First-principles data

We ran vdW-DF2 on Hf(OEt)4 adsorbed on bare Cu(111) (coverage 0.67 per nm², intact) and found that its shortest bond from adsorbate Hf to surface Cu is 3.10 Å.